First-principles data

DFT (PBEsol) run on TiMoRe (P-3m1) finished: calculated density = 12.27 g/cc, DOS at E_F = 0.53 per eV per atom
r2SCAN meta-GGA run on Li₂Ti₂ON₂ (R-3m, no. 166) finished: heat of formation = -1.64 eV per atom